Compound; Symmetry; Functional; Result
Cu3Zn2S4; Pm; GGA-PBEsol; "volumetric mass density 4.82 g/cm³; density of states at the Fermi level 0.28 per eV per atom"
thorium nitride fluoride; #62; r²SCAN; E_f -3.02 eV/atom